When an N atom (in C2H6N; bonded to 2 C, and to 2 Ru of the surface) of the adsorbed product of the step Ti(NMe2)4 → Ti(NMe2)3* + NMe2* on bare Ru(0001) (coverage 0.99 per nm²) is calculated with r2SCAN on r2SCAN+rVV10 geometries (remark: the product may have lower forms), the Bader charge of N (ground state) is -1.08 e, the Bader charge of N (with the core hole, counting its charge) is -1.13 e and the adsorbate's gain of Bader electrons with the core hole (which overstates the charge transfer) is 0.72.
We ran r2SCAN on r2SCAN+rVV10 geometries on a surface N atom (bonded to 2 H and Ga; accepting 2 H bonds from N, donating 2 H bonds to N; level with the surface's top heavy atom; one of 9 alike) of GaN(0001) with its top Ga layer fully capped by NH₂ and NH₃ in a 3:1 ratio (remark: the slab has an unscreened polarization field) and found that its Bader charge of N (ground state) is -1.38 e, its Bader charge of N (with the core hole, counting its charge) is -1.28 e and its range of the initial-state N 1s shifts over the like atoms (highest less lowest) is 0.36 eV.
When a complex of the hydrogen interstitial and carbon on the silicon site in beta-silicon nitride [No. 176] (charge -3, atom: N with 1 C at 1.53 Å and 2 Si at 1.69 to 1.74 Å, 1.5 Å from the defect) is calculated with DFT (r2SCAN), the Bader charge of N (ground state) is -1.93 e and the change in the Bader charge of N (from the perfect crystal) is 0.38 e.
When an N atom (in C10H31N5Ta; bonded to 2 C and Ta; one of 4 alike) of reacted Ta(NMe2)5 (turned into C10H31N5Ta (with H from the slab, on O)) on amorphous SiO₂ surface at a coverage of 4.1 OH per nm² (coverage 0.69 per nm²) is calculated with r2SCAN on r2SCAN+rVV10 geometries (remark: one small patch, and a learned potential made the glass; the surface is metastable, as it has a lower form; other products may be lower), the Bader charge of N (ground state) is -1.24 e, the Bader charge of N (with the core hole, counting its charge) is -1.18 e, the adsorbate's gain of Bader electrons with the core hole (which overstates the charge transfer) is 0.09 and the range of the initial-state N 1s shifts over the like atoms (highest less lowest) is 0.34 eV.
When a surface N atom (bonded to H and Al, and to Al of the adsorbate; accepting an H bond from N; 0.2 Å below the adsorbate-free surface's top heavy atom) beside the adsorbed product of the step N-H* + N-AlEt2* → (N)2AlEt* + C2H6 (earlier: AlEt3 monomer binds at N-H and loses Et as C2H6) on NH₂/H-terminated AlN(101̄0) (one NH₂ on each top-layer Al, one H on each top-layer N) (coverage 1.08 per nm²) is calculated with r2SCAN on r2SCAN+rVV10 geometries (remark: the product may have lower forms), the Bader charge of N (ground state) is -1.92 e and the Bader charge of N (with the core hole, counting its charge) is -1.51 e.
When an N atom (bonded to 2 H and N, and to Ti of the surface; one of 2 alike) of intact adsorbed N2H4 on pristine TiN(100) (coverage 0.86 per nm²) is calculated with r2SCAN on r2SCAN+rVV10 geometries, the Bader charge of N (ground state) is -0.83 e, the Bader charge of N (with the core hole, counting its charge) is -1.05 e and the adsorbate's gain of Bader electrons with the core hole (which overstates the charge transfer) is 0.90.